Calculated properties

PBEsol predicts that a gallium-on-iron substitution (next to 8 Fe) in Fe₁₁Si₅ (space group Pm3̄m) (1 out of 22) has a mean density of states in a window of roughly ±0.4 eV centred on EF of 0.703 states/eV per atom, a spin polarization ratio near the Fermi energy of 35.82 %, a net spin magnetisation per cell of 19.08 Bohr magnetons and a highest spin moment of any atom of 2.558 Bohr magnetons. HSE06 gives a manganese-on-molybdenum substitution (site 2 of 3) in TiNbMo₆ (space group P4/mmm) (1 out of 24) a mean density of states in a window of roughly ±0.4 eV centred on EF of 0.522 states/eV per atom. rVV10 gives an iodine-on-sulfur substitution (next to 3 Nb) in NbMoS₂Se₂ (space group Imm2) (12.5% I doping) a mean density of states in a window of roughly ±0.4 eV centred on EF of 0.320 states/eV per atom. PBEsol predicts that a platinum-on-cobalt substitution (site 6 of 7) in Ir₅Rh₂Co₇ (space group P3m1) (14.3% Pt doping) has a mean density of states in a window of roughly ±0.4 eV centred on EF of 1.244 states/eV per atom, a spin polarization ratio near the Fermi energy of -8.77 % and a highest spin moment of any atom of 1.901 Bohr magnetons. LDA gives β-molybdenum diboride (space group R3̄m) a mean density of states in a window of roughly ±0.4 eV centred on EF of 0.296 states/eV per atom. PBEsol gives Co₃AuN (space group Pm3̄m) a mean density of states in a window of roughly ±0.4 eV centred on EF of 1.057 states/eV per atom, a spin polarization ratio near the Fermi energy of -66.57 % and a highest spin moment of any atom of 1.350 Bohr magnetons. r²SCAN+D3(BJ)-ATM gives Ti₂Pt₉Zn (space group P4/mmm) a mean density of states in a window of roughly ±0.4 eV centred on EF of 0.493 states/eV per atom. r2SCAN predicts that a cobalt-on-nickel substitution in CrPt₂Ni (space group I4̄m2) (1 out of 8) has a mean density of states in a window of roughly ±0.4 eV centred on EF of 0.994 states/eV per atom, a spin polarization ratio near the Fermi energy of -11.88 %, a net spin magnetisation per cell of 4.954 Bohr magnetons and a highest spin moment of any atom of 3.032 Bohr magnetons. HSE06 gives a neutral indium-site vacancy (site 1 of 2) in ZrIn₃ (space group I4/mmm) (36-site supercell) a mean density of states in a window of roughly ±0.4 eV centred on EF of 0.382 states/eV per atom. PBEsol predicts that ScIn3Bi2O4 (space group Amm2) has a mean density of states in a window of roughly ±0.4 eV centred on EF of 0.252 states/eV per atom and a highest Γ-point phonon frequency of the simulation cell of 635.7 cm⁻¹. v2-sregTM gives a neutral indium-site vacancy in BiInNi₂O₆ (space group R3) (40-site supercell) a mean density of states in a window of roughly ±0.4 eV centred on EF of 0.307 states/eV per atom, a spin polarization ratio near the Fermi energy of 16.89 %, a net spin magnetisation per cell of 5.551 Bohr magnetons and a highest spin moment of any atom of 1.210 Bohr magnetons. HSE06 gives Y₃Au₇Ga₄ (space group P1̄) a mean density of states in a window of roughly ±0.4 eV centred on EF of 0.389 states/eV per atom. r2SCAN gives Sc₄C₂SSe (space group Amm2) a mean density of states in a window of roughly ±0.4 eV centred on EF of 0.071 states/eV per atom. r²SCAN+rVV10 predicts that a cobalt-on-copper substitution in MoCuAl₄ (space group P4/mmm) (1 out of 4) has a mean density of states in a window of roughly ±0.4 eV centred on EF of 0.517 states/eV per atom. r²SCAN+D3(BJ) gives neutral xenon in an interstitial position in YPd₆Sb₄ (space group P6̄m2) (33-site supercell) a mean density of states in a window of roughly ±0.4 eV centred on EF of 0.382 states/eV per atom. rev-vdW-DF2 gives TiNb3 (space group Fm-3m) a mean density of states in a window of roughly ±0.4 eV centred on EF of 1.653 states/eV per atom.